Simulation summary

Crystal & Space group & Case & Theory & Remark & Result \\
\hline
monoclinic HfO2 & P21/c & Al on Hf's site next to S on O's site, charge -1, on the O site with 4 Hf at 2.14 to 2.25 Å, atom: S with 1 Al at 2.24 Å, 3 Hf at 2.48 to 2.54 Å and 5 O at 2.72 to 2.85 Å, part of the defect & HSE06 ΔSCF on r2SCAN geometries & such values missed their lab check, which had only other elements & core-level S 2p binding-energy shift (relative to S on O's site at charge 0) 0.11 eV \\
gallium mononitride & - & S–Sc defect pair (S$_{N}$–Sc$_{Ga}$), charge +1, atom: S with 3 Ga at 2.25 to 2.26 Å and 1 Sc at 2.48 Å, part of the defect & r2SCAN ΔSCF & such values missed their lab check, which had only other elements & core-level S 2p binding-energy shift (relative to S on N's site at charge +1) -0.25 eV; initial-state part of the S 2p shift (relative to S on N's site at charge +1) -0.28 eV; final-state (screening) part of the S 2p shift (relative to S on N's site at charge +1) 0.03 eV \\